Computed values

Formula  Symmetry  Method  ⟨d⟩ from the Mg site to its 12 NNs [angstrom]
MgAl5  P2/m  PBE  2.927